Computed values

triclinic scandium gallium aluminum nitride (ScGa$_2$Al$_2$N$_5$) (space group P-1) by DFT (PBE) -> volume per atom 9.6 Å^3/atom